Calculated properties

(101) surface of α-cristobalite SiO2 with 4.9 Q³ silanols/nm², band of the skeletal bend at Mo bonded to three N and O (mixed with the skeletal bend at N bonded to two C and Mo; 2 modes per cell) at the reacting site before the step O-Mo(NMe2)3* → O-MoH(NMe2)2* + MeN=CH2 (earlier: Mo(NMe2)4 binds at O-H and loses NMe2 as HNMe2), computational cell 1.6 nm² in area; r²SCAN+rVV10 (remark: less sure, as it couples to atoms that were held); fraction of the band's vibrational character from the assigned motion 40 %
clean Ru(0001) surface, band of the skeletal bend at C bonded to two C, O and Ru (the 4th highest in wavenumber of 4 such; one mode per cell) at the reacting site after the step Cu(acac)2 → Cu(acac)* + acac*, computational cell 1.0 nm² in area; r²SCAN+rVV10 (remark: the product may have lower forms); fraction of the band's vibrational character from the assigned motion 42 %
hydroxylated (-111) surface of monoclinic HfO2 with 2.3 terminal OH/nm² and 2.3 bridging OH/nm², band of the skeletal bend at Hf bonded to five O (mixed with the Hf-O stretch of O bonded to C and two Hf; 2 modes per cell) at the reacting site after the step O-H* + Hf(OMe)4 → O-Hf(OMe)3* + MeOH, computational cell 1.3 nm² in area; r²SCAN+rVV10 (remark: the product may have lower forms; less sure, as it couples to atoms that were held); fraction of the band's vibrational character from the assigned motion 41 %
β-Si3N4(0001) with 6.0 NH2 and 6.0 NH per nm², band of the antisymmetric Si-Cl stretch of Cl bonded to Si (one mode per cell) at the reacting site after the step N-H* + SiHCl3 → N-SiHCl2* + HCl, 1.5 nm² cell; r²SCAN+rVV10 (remark: the product may have lower forms; less sure, as it couples to atoms that were held); fraction of the band's vibrational character from the assigned motion 69 %
otherwise H-covered Si(111), band of the rock of SiH2 bonded to Cl and Si (mixed with the motion of the slab's own bonds; one mode per cell) at the reacting site after the step SiH2Cl2(g) → SiH2Cl* + Cl* (at two neighbouring top atoms (bare Si and bare Si)), 1.2 nm² cell; r²SCAN+rVV10 (remark: the product may have lower forms); fraction of the band's vibrational character from the assigned motion 69 %